Calculations on a (11-20) slab of CoPbO6At (space group P312) (slab thickness = 7.8 Å) with r²SCAN+rVV10 yield a max. atomic spin moment m_s of 1.086 Bohr magnetons.

Calculations on elpasolite-type K2LiFeF6 (space group Fm-3m) with r²SCAN+rVV10 yield a max. atomic spin moment m_s of 4.162 Bohr magnetons.